Simulation summary

MoSi2 (space group P6222), (10-11) surface, C40 structure, 17.0 Å slab, relaxed in the 1×1 cell, a cut that shares one atomic plane's atoms between the two sides, with Si outermost on both sides, for the Si atom 0.51 Å below the outermost atom / r²SCAN (remark: r2SCAN probably overstates the clean faces' magnetism; treated as a metal, though r2SCAN gives it a small gap) / outward displacement from the ideal bulk position: -0.03 angstrom / in-plane shift Δr∥ from the bulk lattice site: 0.06 angstrom / net Bader charge: -0.16 e / nearest-neighbor Si-Si distance: 2.496 angstrom